First-principles data

At the r²SCAN level, calcium gallate (space group Pbcm, no. 57) shows a hole effective mass along c of 3.5 m_0, an effective mass of holes in the b direction of 11 m_0 and a hole effective mass along [100] of 11 m_0.
According to r²SCAN, ScMg2Pt9 (space group P4/mmm, no. 123) has an intraband plasma frequency of 5.29 eV, an rms Fermi velocity ⟨v_F²⟩^(1/2) of 4.48 ×10⁵ m/s, a product of electrical resistivity ρ and carrier mean free path λ of 8.79 ×10⁻¹⁶ Ω m², an ω_p,min of 4.42 eV, a max. plasma freq. of 5.68 eV and a ρλ product along the best axis of 7.80 ×10⁻¹⁶ Ω m².
At the r²SCAN+rVV10 level, RaSn2Cl6 (space group C2/m, no. 12) shows an electron effective mass along b of 0.26 m_0, an electron mass 3° off the a-axis of 1.0 m_0 and an electron effective mass m_e* at 3° from the (001) normal of 12 m_0.
At the HSE06 level, K2IrF6 (space group P-3m1) shows a max abs(m) in Ir atomic spheres of 0.55 Bohr magnetons.
At the r²SCAN+rVV10 level, C14H10N8S2 (space group P-1, no. 2) shows an effective mass of electrons of 12.00 m_0.
At the r²SCAN+rVV10 shifted to the HSE06 gap level, K4La3CeS8 (space group R-3m) shows an index of refraction at 589 nm for light polarized perpendicular to the c-axis of 2.07 and an index of refraction for c-polarized light (589 nm) of 1.97.
At the HSE06 level, GdMoN3 (space group C2/c) shows a calculated bandgap energy of 2.94 eV.
According to r²SCAN+rVV10 shifted to the HSE06 gap, C6H16F4N2Si (space group P2_1, no. 4) has a photon energy hν at the 1 per micron onset of direct absorption of 8.55 eV, a calculated E_onset − E_g of 0.30 eV, a photon energy hν at the 10 per micron onset of direct absorption of 8.97 eV, a 589 nm absorption coefficient due to k-conserving transitions of 0.00 per μm and an ideal PCE at 0.5 μm absorber thickness (direct transitions only) of 0.0 %.
At the r²SCAN level, Li2Pt3B (space group P4332) shows an average volume of lithium atoms by Bader partitioning of 3.3 Å3, an average volume of platinum atoms by Bader partitioning of 21.8 Å3 and an average volume of boron atoms by Bader partitioning of 6.2 Å3.
At the r²SCAN level, La3ZnSn3 (space group C2/m, no. 12) shows a heat of formation of -0.81 eV atom⁻¹.
According to r²SCAN, VFe2Zn (space group P4/mmm, no. 123) has an intraband plasma frequency of 2.39 eV, an rms Fermi velocity ⟨v_F²⟩^(1/2) of 2.20 ×10⁵ m/s, a product of electrical resistivity ρ and carrier mean free path λ of 25.5 ×10⁻¹⁶ Ω m², an ω_p,min of 1.00 eV, a max. plasma freq. of 2.84 eV and a ρλ product along the best axis of 18.0 ×10⁻¹⁶ Ω m².
At the r²SCAN level, Ag4AuZn5 (space group P4/mmm, no. 123) shows an average volume of silver atoms by Bader partitioning of 17.8 Å3, an average volume of gold atoms by Bader partitioning of 20.1 Å3 and an average volume of zinc atoms by Bader partitioning of 12.8 Å3.